{"formula": "dimerized Si(100) (2×1) carrying 5.1 F atoms/nm² on former H sites of an adlayer of one H per dimer atom", "case": "recoil ejection of SiF from the surface, kick along the outward normal to the group SiF as a whole, which has 3 Si-Si bonds to the surface and whose Si lies 1.52 Å below the highest atom, 1.18 nm² cell at 0 K, one trajectory after a recoil of 8.61 eV", "xc": "r²SCAN molecular dynamics", "maximum displacement magnitude among slab atoms when the SiF has just cleared the surface [angstrom]": 1.14}